cubic CaZn [Pm-3m]; PBEsol; density of states within about 0.2 eV of the Fermi level: 0.663 states/eV per atom; mean Fermi velocity: 6.168 10⁵ m/s; shear modulus (Hill average): 24.09 GPa; Young's modulus (Hill average): 59.41 GPa; elastic constant C11: 57.57 GPa; elastic constant C12: 26.87 GPa
MnFe2CoNi [Fmm2], +1% uniaxial strain along [010]; PBEsol; longest distance from Fe to its first shell of neighbours: 2.419 Å; mean transverse strain: -0.365 %